Calculated properties

Q: What does HSE give for a C vacancy with added 3 H near the interface of SiO2 on the polar faces of 4H-SiC (3.8 Å into the 4H-SiC from interface 1, the Si face, (0001), of 4H-SiC against SiO2) (remark: one site in one model; a metastable level; this method missed its lab check)?
A: The ε(+3/+2) − E<sub>VBM</sub>, 4H-SiC is 1.05 eV.